crystal	space group	case	method	remark	result
L10 MnGa	P4/mmm	(1 1 0) facet, film thickness 11.5 Å	PBE	-	mean nearest-neighbor separation 2.629 angstrom; film thickness t from the outermost nuclear positions 10.00 angstrom; minimum interatomic distance 2.607 angstrom
InGaNAs	P3m1	(11-20) facet, film thickness 7.4 Å	PBE	-	mean nearest-neighbor separation 2.170 angstrom; film thickness t from the outermost nuclear positions 6.950 angstrom; minimum interatomic distance 1.924 angstrom
gamma-MoC	-	(11-20) facet, film thickness 4.3 Å	PBEsol	-	mean nearest-neighbor separation 2.062 angstrom; film thickness t from the outermost nuclear positions 2.668 angstrom; minimum interatomic distance 2.023 angstrom
CrTi3ZrN5	I4mm	(1 1 0) facet, film thickness 4.3 Å	PBEsol	-	mean nearest-neighbor separation 2.035 angstrom; film thickness t from the outermost nuclear positions 2.361 angstrom; minimum interatomic distance 1.981 angstrom
WSiO4	I41md	(1 1 0) facet, film thickness 8.7 Å	PBEsol	-	mean nearest-neighbor separation 1.738 angstrom; film thickness t from the outermost nuclear positions 8.371 angstrom; minimum interatomic distance 1.619 angstrom
OsO2	P42/mnm	(1 0 0) facet, film thickness 4.5 Å	PBEsol	-	mean nearest-neighbor separation 1.918 angstrom; film thickness t from the outermost nuclear positions 4.142 angstrom; minimum interatomic distance 1.913 angstrom
α-PbO	-	ultrathin sheet, layer count 2	rev-vdW-DF2	-	mean nearest-neighbor separation 2.338 angstrom; thickness excluding van der Waals radii 7.548 angstrom; average spacing between adjacent layers 5.141 angstrom
Hf3CN2	P6322	(10-10) facet, film thickness 14.2 Å	PBEsol	-	mean nearest-neighbor separation 2.204 angstrom; film thickness t from the outermost nuclear positions 12.46 angstrom; minimum interatomic distance 2.061 angstrom
Ag2CdSn	P21/m	(010) surface, 9.6 Å film	PBE	-	mean nearest-neighbor separation 2.969 angstrom; film thickness t from the outermost nuclear positions 7.985 angstrom; minimum interatomic distance 2.952 angstrom
MoReS2Te2	Imm2	(1 1 0) facet, film thickness 5.0 Å	PBEsol	-	mean nearest-neighbor separation 2.450 angstrom; film thickness t from the outermost nuclear positions 3.729 angstrom; minimum interatomic distance 2.298 angstrom
TaVC2	P4/mmm	(1 1 0) facet, film thickness 4.3 Å	PBEsol	-	mean nearest-neighbor separation 2.058 angstrom; film thickness t from the outermost nuclear positions 2.182 angstrom; minimum interatomic distance 2.013 angstrom
MnCoCuAl	P4mm	(110) surface, 6.3 Å film	PBE	not the ground state	mean nearest-neighbor separation 2.473 angstrom; film thickness t from the outermost nuclear positions 4.378 angstrom; minimum interatomic distance 2.392 angstrom
CrSBr	Pmmn	ultrathin sheet, layer count 2	rev-vdW-DF2	-	mean nearest-neighbor separation 2.422 angstrom; thickness excluding van der Waals radii 13.68 angstrom; average spacing between adjacent layers 8.055 angstrom
Hf2Ti3N5	Immm	(0 0 1) facet, film thickness 22.9 Å	PBEsol	-	mean nearest-neighbor separation 2.123 angstrom; film thickness t from the outermost nuclear positions 21.18 angstrom; minimum interatomic distance 2.073 angstrom
CoFe	Cmmm	(1 0 0) facet, film thickness 5.6 Å	PBEsol	-	mean nearest-neighbor separation 2.337 angstrom; film thickness t from the outermost nuclear positions 4.141 angstrom; minimum interatomic distance 2.326 angstrom
TiSiO4	Pmn21	(1 0 0) facet, film thickness 7.1 Å	PBE	-	mean nearest-neighbor separation 1.740 angstrom; film thickness t from the outermost nuclear positions 6.239 angstrom; minimum interatomic distance 1.642 angstrom
TiMoSi2	P21/m	(0 1 0) facet, film thickness 8.0 Å	PBEsol	-	mean nearest-neighbor separation 2.459 angstrom; film thickness t from the outermost nuclear positions 6.175 angstrom; minimum interatomic distance 2.388 angstrom
W2MoSi6	Immm	(0 0 1) facet, film thickness 14.5 Å	PBE	-	mean nearest-neighbor separation 2.586 angstrom; film thickness t from the outermost nuclear positions 12.84 angstrom; minimum interatomic distance 2.531 angstrom
zinc-blende GaSb	F-43m	(1 1 0) facet, film thickness 10.7 Å	LDA	-	mean nearest-neighbor separation 2.612 angstrom; film thickness t from the outermost nuclear positions 9.089 angstrom; minimum interatomic distance 2.595 angstrom
orthorhombic PtSi	Pnma	(1 0 0) facet, film thickness 5.6 Å	PBEsol	-	mean nearest-neighbor separation 2.365 angstrom; film thickness t from the outermost nuclear positions 4.482 angstrom; minimum interatomic distance 2.350 angstrom
YSc3InN5	Imm2	(0 1 0) facet, film thickness 6.9 Å	PBEsol	-	mean nearest-neighbor separation 2.242 angstrom; film thickness t from the outermost nuclear positions 4.658 angstrom; minimum interatomic distance 2.149 angstrom
LiFeO2	I41/amd	(0 0 1) facet, film thickness 4.1 Å	PBEsol	-	mean nearest-neighbor separation 1.995 angstrom; film thickness t from the outermost nuclear positions 2.256 angstrom; minimum interatomic distance 1.994 angstrom
HfZrN2	P-6m2	(11-20) facet, film thickness 6.3 Å	PBE	-	mean nearest-neighbor separation 2.138 angstrom; film thickness t from the outermost nuclear positions 4.742 angstrom; minimum interatomic distance 2.065 angstrom
Mo	Im-3m	(1 1 1) facet, film thickness 6.4 Å	PBE	-	mean nearest-neighbor separation 2.621 angstrom; film thickness t from the outermost nuclear positions 5.067 angstrom; minimum interatomic distance 2.533 angstrom
L12 Ni3Fe	-	(1 1 1) facet, film thickness 6.1 Å	PBE	-	mean nearest-neighbor separation 2.473 angstrom; film thickness t from the outermost nuclear positions 4.038 angstrom; minimum interatomic distance 2.467 angstrom
C54-TiSi2	-	(1 0 0) facet, film thickness 6.0 Å	PBE	-	mean nearest-neighbor separation 2.495 angstrom; film thickness t from the outermost nuclear positions 4.778 angstrom; minimum interatomic distance 2.462 angstrom
1T-SnSe2	P-3m1	sheet, 4 layers	PBE+D3(BJ)	-	mean nearest-neighbor separation 2.726 angstrom; thickness excluding van der Waals radii 21.28 angstrom; average spacing between adjacent layers 6.029 angstrom
In6Te2SSe3	-	ultrathin sheet	PBE	-	mean nearest-neighbor separation 2.678 angstrom; thickness excluding van der Waals radii 5.578 angstrom; cell length a 7.192 angstrom; average distance from Te to its 3 nearest neighbors 2.859 angstrom; average distance from S to its 3 nearest neighbors 2.554 angstrom
MoPb2	P6222	(0001) facet, film thickness 10.1 Å	PBEsol	-	mean nearest-neighbor separation 2.830 angstrom; film thickness t from the outermost nuclear positions 7.974 angstrom; minimum interatomic distance 2.712 angstrom
MnO	-	(110) film, about 9 Å thick, with Fe for the outermost Mn	PBE	-	mean nearest-neighbor separation 2.088 angstrom; thickness excluding van der Waals radii 7.353 angstrom; first-neighbor distance from a substitutional site to the film's host atoms 2.070 angstrom
Ru	Fm-3m	(110) surface, 8.1 Å film	PBE	-	mean nearest-neighbor separation 2.570 angstrom; film thickness t from the outermost nuclear positions 6.421 angstrom; minimum interatomic distance 2.560 angstrom
Ti3SnS8	P-3m1	ultrathin sheet, thickness 1 layer	PBE+D3(BJ)	-	mean nearest-neighbor separation 2.447 angstrom; thickness excluding van der Waals radii 2.905 angstrom; cell length a 6.932 angstrom